Simulation summary

* Ti₂CO (space group R3m, no. 160): hybrid DFT (HSE06) density of states within about 0.2 eV of the Fermi energy 0.099 states/eV per atom, VRH shear modulus G 157.1 GPa, Hill Young's modulus E_H 388.8 GPa, elastic tensor component C11 500.6 GPa, elastic tensor component C12 121.1 GPa, elastic tensor component C13 104.8 GPa
* AuCu₂Zn (space group I4/mmm, no. 139): PET-OMAD-S (machine-learned potential) bulk modulus B_0 140 GPa